Q: What does LC-ωPBE-D3(BJ)/SMD//B3LYP-D4 with no outer waters and a literature proton hydration energy give for the dissociation of aqueous [Ce(C$_4$H$_5$O$_6$)(H$_2$O)$_6$]²⁺ into [Ce(C$_4$H$_4$O$_6$)(H$_2$O)$_6$]⁺ and H⁺ (ligand, in any protonation state: L-tartrate) (remark: the same calculation in ωB97M-V/SMD missed its lab check; the method's mean absolute error on like measurements is 4.1 log units)?
A: The acid dissociation constant (pKa) at 25 °C is 2.0.

Q: What does r²SCAN-D4/SMD//B3LYP-D4 with no outer waters and a literature proton hydration energy give for the aqueous equilibrium [Ce(C2H5O7P2)(H2O)6] ⇌ [Ce(C2H4O7P2)(H2O)4]⁻ + 2 H2O + H⁺ (ligand, in any protonation state: 1-hydroxyethane-1,1-diphosphonate) (remark: the same calculation in ωB97M-V/SMD missed its lab check; the method's mean absolute error on like measurements is 4.0 log units; Ce's f orbital was held fixed, which can move it by several kJ/mol)?
A: The acid dissociation constant (pKa) at 25 °C is 10.7.